Within WC, Ca3Pb (space group #221) (remark: doubtful: it includes the strain energy of another functional's geometry) is found to have a ΔH_mix from the Fm-3m end members Ca and Pb of -436.1 meV per atom.